{"formula": "CaSn2Bi2", "sg": "R-3m", "xc": "HSE06", "remark": "doubtful: it includes the strain energy of another functional's geometry", "formation energy [eV/atom]": -0.29}
{"formula": "Al3In3Ga2P2As6", "sg": "Cm", "xc": "r2SCAN+rVV10", "remark": "doubtful: it includes the strain energy of another functional's geometry", "formation energy [eV/atom]": -0.46}
{"formula": "SrCaLa2Ag2Te6", "sg": "Pm", "xc": "PBEsol", "formation energy [eV/atom]": -1.24}
{"formula": "Sc5Al3", "sg": "I4/mmm", "xc": "r²SCAN", "formation energy [eV/atom]": -0.37}